Cr at the Σ11 (113)[1-10] symmetric tilt grain boundary in fcc Rh, one solute atom per 0.84 nm² / RPBE (remark: the same calculation in r2SCAN missed its lab check) / segregation energy from a substitutional site in bulk Rh (negative if bound) (most stable site): -0.02 eV
Nb at the Rh(111)/β-Si3N4(0001) coincidence interface, most compressed Rh site substituted (one solute per 1.56 nm²), 25:3 commensurate cells, misorientation 30°, Si3N4 strains 2% and 2% / r2SCAN (remark: not checked against measurements; an idealized interface, with no sites tried inside the Si3N4) / segregation energy from a substitutional site in bulk Rh (negative if bound): -0.11 eV